Computed values

Q: What does DFT (PBE) give for monoclinic In2GaAlO6 [Cm] (+1.2% strain applied along the [100] axis)?
A: The mean atomic volume is 12.1 Å^3/atom.

Q: What does DFT (PBE) give for rhombohedral SiC [R-3m] (+0.8% strain applied along the [11-20] axis)?
A: The theoretical energy gap is 0.43 eV.
As measured, unstrained SiC (phase not stated) has a band gap of 2.9 eV.